Calculated properties

With transition-state theory with Eckart tunneling on ωB97M-V//ωB97X-D3(BJ), we obtain for the gas-phase abstraction Ru(CH3)Cp(CO)2 + O → Ru(CH2)Cp(CO)2 + OH (remark: not checked against measurements; one step's saddle wasn't found in DFT) a log10 rate constant (cm3 molecule-1 s-1, 100 °C, high-P limit) of -11.7, a log10 rate constant (cm3 molecule-1 s-1, 200 °C, high-P limit) of -11.7, a log10 rate constant (cm3 molecule-1 s-1, 300 °C, high-P limit) of -11.8 and a log10 rate constant (cm3 molecule-1 s-1, 400 °C, high-P limit) of -11.8.

With transition-state theory with Eckart tunneling on ωB97M-V//ωB97X-D3(BJ), we obtain for the protonolysis reaction Pt(CH3)Cl(CO)2(g) + HCl(g) → PtCl2(CO)2(g) + CH4(g) (remark: this method missed its lab check on rates) a log10 rate constant (cm3 molecule-1 s-1, 100 °C, high-P limit) of -31.6, a log10 rate constant (cm3 molecule-1 s-1, 200 °C, high-P limit) of -27.7, a log10 rate constant (cm3 molecule-1 s-1, 300 °C, high-P limit) of -25.1 and a log10 rate constant (cm3 molecule-1 s-1, 400 °C, high-P limit) of -23.3.

With transition-state theory with Eckart tunneling on PW6B95-D3(BJ)//ωB97X-D3(BJ), we obtain for the gas-phase protolysis Hf(N(CH3)2)3Cp + N2H4 → Hf(N(CH3)2)3(NH2NH) + CpH (remark: the same calculation in ωB97M-V missed its lab check on rates) a log10 rate constant (cm3 molecule-1 s-1, 100 °C, high-P limit) of -26.9, a log10 rate constant (cm3 molecule-1 s-1, 200 °C, high-P limit) of -24.5, a log10 rate constant (cm3 molecule-1 s-1, 300 °C, high-P limit) of -22.8 and a log10 rate constant (cm3 molecule-1 s-1, 400 °C, high-P limit) of -21.6.

Calculations on the protonolysis reaction SiHI(CH3)2(g) + HI(g) → SiHI2CH3(g) + CH4(g) with transition-state theory with Eckart tunneling on PBE0-D3(BJ)//ωB97X-D3(BJ) (remark: the same calculation in ωB97M-V missed its lab check on rates) yield a log10 rate constant (cm3 molecule-1 s-1, 100 °C, high-P limit) of -32.9, a log10 rate constant (cm3 molecule-1 s-1, 200 °C, high-P limit) of -28.8, a log10 rate constant (cm3 molecule-1 s-1, 300 °C, high-P limit) of -26.1 and a log10 rate constant (cm3 molecule-1 s-1, 400 °C, high-P limit) of -24.2.